r²SCAN+rVV10 gives P21/c-phase Hf0.5Zr0.5O2 with 3.12% of the cation sites taken by Sc and 1.56% of the anion sites taken by F (unstressed, disorder represented by a single Zr16Hf15ScO63F quasirandom cell) a mean Born charge of scandium of 3.97 e, a mean Born charge of hafnium of 5.17 e, a mean Born charge of zirconium of 5.25 e, a mean Born charge of oxygen of -2.60 e and a mean Born charge of fluorine of -1.51 e.